r2SCAN+U and HSE06 gives NiFeO(PO₄) [Pnma] a maximum polar LO phonon wavenumber of 1191 cm-1.
r²SCAN predicts that CaCuRhF₆ [P4₂nm] has a maximum polar LO phonon wavenumber of 521 cm-1.
r²SCAN predicts that K2PbO3 [Cmc21] has a maximum polar LO phonon wavenumber of 617 cm-1.
r²SCAN predicts that ScNbO₄ [Pnc2] has a maximum polar LO phonon wavenumber of 834 cm-1.
PBEsol+U predicts that spinel MnGa₂O₄ has a maximum polar LO phonon wavenumber of 639 cm-1.
r²SCAN predicts that PtP₂O₆ [Pmna] has a maximum polar LO phonon wavenumber of 1285 cm-1.
r2SCAN and HSE06 gives AgHf₂TeO₈ [Cmmm] a maximum polar LO phonon wavenumber of 810 cm-1.
r²SCAN predicts that Na₂MoO₃(SeO₃) [P2₁3] has a maximum polar LO phonon wavenumber of 925 cm-1.
r2SCAN and r2SCAN+rVV10 predicts that AlPSe₂S₂ [P222] has a maximum polar LO phonon wavenumber of 591 cm-1.
r²SCAN gives SrZrN₂ [R-3m] a maximum polar LO phonon wavenumber of 570 cm-1.
r2SCAN and HSE06 gives alpha-Cu₃V₂O₈ [P-1] a maximum polar LO phonon wavenumber of 986 cm-1.
r2SCAN+U and HSE06 predicts that MnGaF₅ [C2/c] has a maximum polar LO phonon wavenumber of 685 cm-1.
r²SCAN gives Cs3NpO4(OH)2·3H2O [C2/c] a maximum polar LO phonon wavenumber of 3715 cm-1.
In experiments on CdSe (wurtzite, P63mc), the zone-centre LO phonon is 211 cm⁻¹ (single crystal, A1). r2SCAN and r2SCAN+rVV10 gives CdSe [P4₂/mnm] (remark: has imaginary modes) a maximum polar LO phonon wavenumber of 221 cm-1.
r2SCAN and r2SCAN+rVV10 gives MgCdSeS [P3m1] a maximum polar LO phonon wavenumber of 357 cm-1.
r²SCAN gives AcOCl [P4/nmm] a maximum polar LO phonon wavenumber of 512 cm-1.
r²SCAN predicts that jadeite (NaAlSi₂O₆) [C2/c] has a maximum polar LO phonon wavenumber of 1185 cm-1.
r2SCAN and r2SCAN+rVV10 predicts that γ-Hf(H₂PO₄)(PO₄)·2H₂O has a maximum polar LO phonon wavenumber of 3628 cm-1.
r²SCAN predicts that SrZn(SeO3)2 [P21/c] has a maximum polar LO phonon wavenumber of 877 cm-1.
r2SCAN and r2SCAN+rVV10 predicts that PdN₂F₂ [C2/m] has a maximum polar LO phonon wavenumber of 547 cm-1.
r2SCAN and r2SCAN+rVV10 predicts that Pb₂GeS₄ [P2₁/c] has a maximum polar LO phonon wavenumber of 419 cm-1.
r2SCAN and r2SCAN+rVV10 predicts that Ag₆TaVSe₈ [P-4m2] has a maximum polar LO phonon wavenumber of 314 cm-1.
r2SCAN and r2SCAN+rVV10 predicts that TiGeTe₆ [C2/m] has a maximum polar LO phonon wavenumber of 292 cm-1.
r²SCAN gives Ag₂SiO₃ [P2₁2₁2₁] a maximum polar LO phonon wavenumber of 1032 cm-1.
r2SCAN and r2SCAN+rVV10 predicts that Cs2PSe5 [P-1] has a maximum polar LO phonon wavenumber of 483 cm-1.
r²SCAN gives Mg₇Al₂₂O₄₀ [Cm] a maximum polar LO phonon wavenumber of 924 cm-1.
r²SCAN predicts that russellite Bi₂WO₆ has a maximum polar LO phonon wavenumber of 985 cm-1.
r²SCAN predicts that SrGe₂O₅ [P-1] has a maximum polar LO phonon wavenumber of 831 cm-1.
r²SCAN predicts that VFe₄AlSi₂ [R-3m] has a maximum polar LO phonon wavenumber of 455 cm-1.
r²SCAN gives AgCuCdSiS₄ [I-4] a maximum polar LO phonon wavenumber of 523 cm-1.
r²SCAN gives half-Heusler ScPtSb [F-43m] a maximum polar LO phonon wavenumber of 236 cm-1.
r²SCAN gives TaRhGe [F-43m] a maximum polar LO phonon wavenumber of 281 cm-1.